DFT results

Within transition-state theory on r2SCAN+rVV10, the reaction O-H* + MoO2Cl2 → O-MoO2Cl* + HCl at a full inhibitor layer of butyl(dimethylamino)dimethylsilane (bound by SiMe2(nBu)(NMe2) + H* → SiC6H15* + C2H7N; 2.1 per nm²), less one molecule per cell, on amorphous SiO2 surface with an OH density of 4.1 nm⁻² (1.45 nm² cell, gas at 10 Pa) (remark: not checked against measurements; one patch of a glass that a learned potential made; the slab has a lower form; with estimated vibrations) is found to have a base-10 logarithm of the per-site net rate in s⁻¹ at 250 °C, assuming no competing reactions of -0.9, a base-10 logarithm of the per-site net rate in s⁻¹ at 400 °C, assuming no competing reactions of -0.9 and a base-10 logarithm of the per-site net rate in s⁻¹ at 550 °C, assuming no competing reactions of -0.9.

The reaction N-H* + MoCl5 → N-MoCl4* + HCl at a full inhibitor layer of butanoic acid (bound by nPrCOOH + NH2* → C4H7O2* + NH3; 4.3 per nm²), less one molecule per cell, on amorphous Si3N4 with 4.3 NH2 and 4.3 NH per nm² (1.16 nm² cell, gas at 10 Pa) was studied in transition-state theory on r2SCAN+rVV10 (remark: not checked against measurements; from a constrained structure, not a true saddle; its edge-sharing tetrahedra may be unusually reactive; one patch of a glass that a learned potential made; the separated products may be too high; the slab has a lower form; the true top may be higher; with estimated vibrations), where its base-10 logarithm of the per-site net rate in s⁻¹ at 250 °C, assuming no competing reactions equals -5.8, its base-10 logarithm of the per-site net rate in s⁻¹ at 400 °C, assuming no competing reactions equals -4.7 and its base-10 logarithm of the per-site net rate in s⁻¹ at 550 °C, assuming no competing reactions equals -4.2.

The reaction Ru(dmbd)(CO)3 → Ru(dmbd)(CO)2* + CO* (Ru(dmbd)(CO)3 = tricarbonyl(2,3-dimethylbutadiene)ruthenium) on bare Ru(0001) (1.01 nm² cell, gas at 10 Pa) was studied in transition-state theory on r2SCAN+rVV10 (remark: this method missed its lab check on sticking probabilities; an upper limit; no saddle was found), where its base-10 logarithm of the per-site net rate in s⁻¹ at 150 °C, assuming no competing reactions equals 4.2, its base-10 logarithm of the per-site net rate in s⁻¹ at 250 °C, assuming no competing reactions equals 4.1, its base-10 logarithm of the per-site net rate in s⁻¹ at 350 °C, assuming no competing reactions equals 4.1 and its base-10 logarithm of the per-site net rate in s⁻¹ at 450 °C, assuming no competing reactions equals 4.1.

Within transition-state theory on optB88-vdW//r2SCAN+rVV10, the reaction HfCp(OMe)3 → Hf(C5H5)(OMe)2* + OMe* (HfCp(OMe)3 = (cyclopentadienyl)trimethoxohafnium) at a full inhibitor layer of acetylacetone (enol) (bound by Hacac → C5H7O2* + ½ H2; 2.7 per nm²) on clean tungsten (110) surface (1.48 nm² cell, gas at 10 Pa) (remark: not checked against measurements; the product can fall back, so it assumes a further step that takes 1 s; with estimated vibrations) is found to have a base-10 logarithm of the per-site net rate in s⁻¹ at 150 °C, assuming no competing reactions of -27.8, a base-10 logarithm of the per-site net rate in s⁻¹ at 250 °C, assuming no competing reactions of -23.9 and a base-10 logarithm of the per-site net rate in s⁻¹ at 350 °C, assuming no competing reactions of -22.8.

The reaction RuCp2 → C10H9Ru* + H* (by C-H scission, with the H going to the surface's N; RuCp2 = bis(cyclopentadienyl)ruthenium) at a full inhibitor layer of butylphosphonic acid (bound by BuPO3H2 → PC4H10O3* + ½ H2; 5.6 per nm²) on bare TiN(100) surface (1.78 nm² cell, gas at 10 Pa) was studied in transition-state theory on optB88-vdW//r2SCAN+rVV10 (remark: not checked against measurements; a surface atom is drawn up, over an unknown barrier; from a constrained structure, not a true saddle; its electronic state is in doubt; the final products' energy is unknown; with estimated vibrations), where its base-10 logarithm of the per-site net rate in s⁻¹ at 150 °C, assuming no competing reactions equals -167.3, its base-10 logarithm of the per-site net rate in s⁻¹ at 250 °C, assuming no competing reactions equals -135.3 and its base-10 logarithm of the per-site net rate in s⁻¹ at 350 °C, assuming no competing reactions equals -113.5.

The reaction O-H* + MoCl5 → O-MoCl4* + HCl at a full inhibitor layer of butylsilane (bound by SiH3(nBu) + H* → SiC4H11* + H2; 2.7 per nm²), less one molecule per cell, on amorphous Al2O3 surface with an OH density of 7.2 nm⁻² (1.11 nm² cell, gas at 10 Pa) was studied in transition-state theory on rev-vdW-DF2//r2SCAN+rVV10 (remark: not checked against measurements; one patch of a glass that a learned potential made; the slab has a lower form; with estimated vibrations), where its base-10 logarithm of the per-site net rate in s⁻¹ at 250 °C, assuming no competing reactions equals 0.2, its base-10 logarithm of the per-site net rate in s⁻¹ at 400 °C, assuming no competing reactions equals -0.1 and its base-10 logarithm of the per-site net rate in s⁻¹ at 550 °C, assuming no competing reactions equals -0.3.

Within transition-state theory on optB88-vdW//r2SCAN+rVV10, the reaction AlH3(NMe3) → AlH2(NMe3)* + H* (AlH3(NMe3) = trihydrido(trimethylamine)aluminium) on bare Cu(111) (0.88 nm² cell, gas at 10 Pa) (remark: r2SCAN+rVV10 missed its lab check on sticking probabilities; assumes that the H is carried off; no saddle was found) is found to have a base-10 logarithm of the per-site net rate in s⁻¹ at 150 °C, assuming no competing reactions of 4.4, a base-10 logarithm of the per-site net rate in s⁻¹ at 250 °C, assuming no competing reactions of 4.4, a base-10 logarithm of the per-site net rate in s⁻¹ at 350 °C, assuming no competing reactions of 4.3 and a base-10 logarithm of the per-site net rate in s⁻¹ at 450 °C, assuming no competing reactions of 4.3.

Within transition-state theory on optB88-vdW//r2SCAN+rVV10, the reaction O-[C3H9Si]* + Hf(NMe2)4 → O-Hf(NMe2)3* + [C3H9Si]NMe2 (Hf(NMe2)4 = tetrakis(dimethylamido)hafnium) at a full inhibitor layer of (dimethylamino)trimethylsilane (bound by SiMe3(NMe2) + H* → SiC3H9* + C2H7N; 2.5 per nm²) on amorphous HfO2 surface with an OH density of 6.7 nm⁻² (1.19 nm² cell, gas at 10 Pa) (remark: not checked against measurements; an unconfirmed saddle; one patch of a glass that a learned potential made; other bonds change too; with estimated vibrations) is found to have a base-10 logarithm of the per-site net rate in s⁻¹ at 150 °C, assuming no competing reactions of -14.5, a base-10 logarithm of the per-site net rate in s⁻¹ at 250 °C, assuming no competing reactions of -12.8 and a base-10 logarithm of the per-site net rate in s⁻¹ at 350 °C, assuming no competing reactions of -11.6.